DFT results

With DFT-PBEsol, we obtain for TaSb3O8F4 [Fmmm] (remark: doubtful: the cell and its end members may not have kept one structure) a mixing enthalpy with respect to P42/mmc TaO₂F and P42/mmc SbO₂F of -31.01 meV atom⁻¹.